compound, space group, system, functional, remark, result
LaAu2Ge2, #69, -, HSE06, -, density of states within about 0.4 eV of the Fermi energy 0.223 states/eV per atom
TiAuAl (11-20) surface, #187, 8.7 Å thick, rev-vdW-DF2, doubtful: it includes the strain energy of another functional's geometry, specific surface energy 1.9 J m-2